Calculated properties

YSc4 [I4/mmm], (110) surface, 4.7 Å film by HSE06 -> density of states within about 0.2 eV of the Fermi level 1.276 states/eV per atom
ZrPd₅Ag₂ [#139], (100)-oriented surface, 6.0 Å film by PBEsol -> density of states within about 0.2 eV of the Fermi level 0.514 states/eV per atom
Ba2Sr3Pd [Immm], (100) surface, 4.4 Å film by PBEsol -> density of states within about 0.2 eV of the Fermi level 1.534 states/eV per atom
Ta₃TiC₃Si [#8], (010)-oriented surface, 7.6 Å film by WC -> density of states within about 0.2 eV of the Fermi level 0.495 states/eV per atom
RuI₃ [#162], two-dimensional crystal, 2 layers by r2SCAN+D3(BJ) -> density of states within about 0.2 eV of the Fermi level 0.737 states/eV per atom, spin polarisation near the Fermi level -85.77 %, largest spin moment on one atom 0.661 μB
ZrPd₂Cu [#139], (100)-oriented surface, 3.9 Å film by r2SCAN+rVV10 (remark: doubtful) -> density of states within about 0.2 eV of the Fermi level 1.010 states/eV per atom
RuRh3 [Pm-3m] by HSE06 -> density of states within about 0.2 eV of the Fermi level 0.941 states/eV per atom, mean Fermi velocity 6.150 10⁵ m/s
Ta₆Nb₅ [#12], (001)-oriented surface, 18.5 Å film by HSE06 -> density of states within about 0.2 eV of the Fermi level 1.024 states/eV per atom
YRhNiB₂C [#119], (100)-oriented surface, 3.6 Å film by TM -> density of states within about 0.2 eV of the Fermi level 0.505 states/eV per atom
Y₃ScAg₂ [#123], (101)-oriented surface, 6.8 Å film by LDA -> density of states within about 0.2 eV of the Fermi level 1.392 states/eV per atom
CaYRh₄Sn₂ [#187], (112̄0)-oriented surface, 6.7 Å film by HSE12 -> density of states within about 0.2 eV of the Fermi level 0.356 states/eV per atom
Pt₂PdGe₄ [#166] by r2SCAN -> density of states within about 0.2 eV of the Fermi level 0.328 states/eV per atom
TiW2 [I4/mmm], (001) surface, 4.7 Å film by r2SCAN+SOC -> density of states within about 0.2 eV of the Fermi level 1.022 states/eV per atom
InAlSe2 [I4/mcm], (100) surface, 8.1 Å film by SG4 (remark: doubtful) -> density of states within about 0.2 eV of the Fermi level 0.165 states/eV per atom
SrLaO₄ [#8], (010)-oriented surface, 10.1 Å film by WC -> density of states within about 0.2 eV of the Fermi level 1.149 states/eV per atom
La₅Cu₄Zn [#123], (101)-oriented surface, 14.1 Å film by r2SCAN -> density of states within about 0.2 eV of the Fermi level 0.799 states/eV per atom
ScTi₂Fe₃ [#123], (101)-oriented surface, 11.2 Å film by PBEsol -> density of states within about 0.2 eV of the Fermi level 0.717 states/eV per atom, spin polarisation near the Fermi level -24.87 %, largest spin moment on one atom 2.326 μB
W₄Mo₂C₃ [#8], (010)-oriented surface, 4.5 Å film by r2SCAN -> density of states within about 0.2 eV of the Fermi level 0.771 states/eV per atom
Rh₃Ni₄, (001)-oriented film, about 12 Å thick ({100} on the underlying cubic axes), with Co for the outermost Rh by PBEsol (remark: doubtful) -> density of states within about 0.2 eV of the Fermi level 1.439 states/eV per atom, largest spin moment on one atom 1.948 μB
Sn₂HgBi₂ [#2], (100)-oriented surface, 4.4 Å film by SCAN+rVV10 (remark: doubtful) -> density of states within about 0.2 eV of the Fermi level 0.560 states/eV per atom
CrAl [#74] by LDA -> density of states within about 0.2 eV of the Fermi level 0.819 states/eV per atom, mean Fermi velocity 2.877 10⁵ m/s
TiMo₂RuN₄ [#164] by r2SCAN+D3(BJ)-ATM -> density of states within about 0.2 eV of the Fermi level 0.649 states/eV per atom
Ta6Al7, (10-11) film, about 13 Å thick, with Ge for the outermost Al by r2SCAN -> density of states within about 0.2 eV of the Fermi level 0.585 states/eV per atom
PtNi₂ [#12], (100)-oriented surface, 7.7 Å film by HSE06 (remark: doubtful: the cells may be in different spin or electronic states, so their differences needn't come from the stated change) -> density of states within about 0.2 eV of the Fermi level 0.232 states/eV per atom, spin polarisation near the Fermi level -15.06 %, largest spin moment on one atom 1.269 μB
Mn₃Fe₃Ni₄ [#123], (110)-oriented surface, 3.5 Å film by HISS -> density of states within about 0.2 eV of the Fermi level 0.196 states/eV per atom, spin polarisation near the Fermi level 26.62 %, largest spin moment on one atom 4.229 μB
Fe₂Co₂Ge [#166] by PBEsol -> density of states within about 0.2 eV of the Fermi level 0.697 states/eV per atom, spin polarisation near the Fermi level -35.72 %, shear modulus (Hill average) 90.69 GPa, Young's modulus (Hill average) 237.5 GPa, elastic constant C11 378.2 GPa, elastic constant C12 147.7 GPa
IrNi5 [P-62m], (10-10) surface, 15.0 Å film by PBEsol -> density of states within about 0.2 eV of the Fermi level 1.633 states/eV per atom, spin polarisation near the Fermi level -48.14 %, largest spin moment on one atom 0.767 μB
Ti₅NiGa₄ [#123] by PBEsol -> density of states within about 0.2 eV of the Fermi level 0.771 states/eV per atom, shear modulus (Hill average) 70.36 GPa, Young's modulus (Hill average) 180.1 GPa, elastic constant C11 205.8 GPa, elastic constant C12 88.80 GPa, elastic constant C13 108.6 GPa
Pt2Sn5, (10-11) film, about 8 Å thick, with Ge for the outermost Sn by SG4 (remark: doubtful) -> density of states within about 0.2 eV of the Fermi level 0.464 states/eV per atom
ZrTa₃Ga₂ [#42], (110)-oriented surface, 4.5 Å film by PBEsol -> density of states within about 0.2 eV of the Fermi level 0.794 states/eV per atom
NbAu₂ [#63], (001)-oriented surface, 4.8 Å film by PBEsol -> density of states within about 0.2 eV of the Fermi level 0.430 states/eV per atom
AgCu [P4/nmm], (100) surface, 5.7 Å film by r2SCAN+SOC -> density of states within about 0.2 eV of the Fermi level 0.309 states/eV per atom